{"formula": "Ra2NiF6", "sg": "I4/mmm", "xc": "r2SCAN+U", "magnetic moment [μB per atom]": 0.00}